Computed values

Crystal & Symmetry & System & Functional & Remark & Result \\
\hline
dimerized Si(100) (2×1) with a monolayer of F, one on each dimer atom & - & O atom (in CO2; bonded to C, and to Si of the surface) of reacted CO2 (inserted into a surface Si-Si bond), at a coverage of 0.85/nm² & r²SCAN ΔSCF on r²SCAN+rVV10 geometries & other products may be lower & O 1s core-level binding energy (CLBE, from the surface's pre-adsorption vacuum level, aligned to one measured peak) 538.39 eV \\
zinc-blende indium phosphide & F$\bar{4}$3m & gold interstitial ($\mathrm{Au_{i}}$), most stable configuration on the diffusion path & hybrid DFT (HSE06) & a rival form or path lies close; the same calculation in r2SCAN missed its lab check & trace of the relaxation volume tensor for q = +1, E$_F$ at the VBM 19.1 Å³; trace of the relaxation volume tensor for q = +1, E$_F$ at the CBM 33.2 Å³ \\